First-principles data

At the r2SCAN+rVV10 level, a loss peak (mostly the antisymmetric C-H stretch of CH3 bonded to N) in the infrared difference spectrum (after less before, reacting groups only, field normal to the surface, 20 cm-1 line width) of the step O-H* + O-Hf(C5H5)(NMe2)2* → (O)2Hf(C5H5)(NMe2)* + HNMe2 (earlier: HfCp(NMe2)3 binds at O-H and loses NMe2 as HNMe2) on amorphous SiO2 with 4.1 OH per nm² (1.5 nm² cell) (remark: such values missed their lab check in r2SCAN+rVV10; one small patch, and a learned potential made the glass; the product may have lower forms) shows a ν̃_harm of 3109 cm-1.